Simulation summary

Formula & Space group & Functional & Remark & Result \\
\hline
SmMnCoSiC & Cmc2$_1$ & DFT-r2SCAN & 4f moments left out & magnetic moment 0.00 μB per atom \\
RbNaS & P4/nmm & r2SCAN+rVV10 & - & formation energy -1.30 eV per atom \\
Ac$_2$Mn$_2$O$_7$ & Cmcm & DFT-r2SCAN & - & volume 12.3 Å³ per atom \\
La$_2$Co$_3$O$_9$ & P$\bar{3}$m1 & DFT-r2SCAN & - & largest atomic moment 2.12 μB; magnetisation 0.54 T; size of the spin polarisation at Fermi level 75 %; lead of parallel spins over the best other order 75 meV per magnetic atom \\